Computed values

* diamond cubic Si [Fd-3m], substitutional nickel atom (NiSi), charge -1, spin 1/2, about Cs symmetry, nucleus: Si with 1 Ni at 2.23 Å and 3 Si at 2.31 to 2.40 Å, 2.23 Å from the atom with the most spin: r²SCAN on HSE06 geometries (remark: not the lowest state that a search found; the ground state is unsure) net spin on the atom (in its Voronoi cell) -0.003 electrons
* 4H-SiC, substitutional chromium impurity at the silicon site (CrSi), 4H polytype, charge 0, spin 1, on the quasi-cubic site of Si, about C3v symmetry, nucleus: Si with 4 C at 1.88 to 1.90 Å, 3.12 Å from the atom with the most spin, mean of 3 alike: PBEsol on HSE06 geometries net spin on the atom (in its Voronoi cell) 0.011 electrons
* monoclinic HfO2 [P21/c], Mo on Hf's site, charge -1, spin 3/2, about C1 symmetry, nucleus: Hf with 7 O at 2.05 to 2.26 Å, 3.38 Å from the atom with the most spin: HSE06 hybrid DFT net spin on the atom (in its Voronoi cell) 0.002 electrons, net d spin on the atom (in its PAW sphere) 0.002 electrons
* beta-Si3N4 [P63/m], missing silicon atom (VSi), charge -1, spin 1/2, about C1 symmetry, nucleus: Si with 4 N at 1.69 to 1.74 Å, 1.69 Å from the atom with the most spin: r²SCAN on HSE06 geometries net spin on the atom (in its Voronoi cell) 0.007 electrons